Simulation summary

compound  case  method  remark  activation barrier (from the adsorbed state) [eV]  transition-state energy (relative to the separated reactants) [eV]  reverse barrier (from the adsorbed products) [eV]  overall barrier (largest rise from any state to a later one, desorption included) [eV]
hydroxylated α-cristobalite SiO2(101) (single silanols, 4.9 OH/nm²)  reaction Si-O-H* + ZrCl4 → Si-O-ZrCl3* + HCl (next cycle's ligand exchange; following O-H* + SiCl4 → O-SiCl3* + HCl and then O-SiCl3* + H2O → O-SiCl2(OH)* + HCl and then O-SiCl2(OH)* + H2O → O-SiCl(OH)2* + HCl and then O-SiCl(OH)2* + H2O → O-Si(OH)3* + HCl; the grafted Si is bonded to one O of the surface), 1.63 nm² supercell  RPBE//r2SCAN+rVV10  r2SCAN+rVV10 missed its lab check on barriers  0.50  0.51  0.23  0.51